{"compound": "VAu5", "space_group": "P2/m", "method": "DFT (PBEsol)", "incompressibility [GPa]": 166}
{"compound": "ordered Mg0.25Cd1.75Si", "space_group": "P-43m", "method": "PET-OMAD-S (machine-learned potential)", "incompressibility [GPa]": 63}
{"compound": "Mg3Ag4Al", "space_group": "I4/mmm", "method": "HSE06 hybrid DFT", "incompressibility [GPa]": 73}
{"compound": "YInSe2", "space_group": "R3m", "method": "MACE-MPA-0 (machine-learned potential)", "incompressibility [GPa]": 30}